Computed values

compound & space group & method & result \\
\hline
AuCuZn$_4$ & C2/m, no. 12 & DFT-r2SCAN & Au-site bond length averaged over the 12 nearest neighbours 2.742 Å \\
Ga$_7$PAs$_4$Sb$_2$ & R3m, no. 160 & DFT-PBEsol & calculated band gap 0.00 eV \\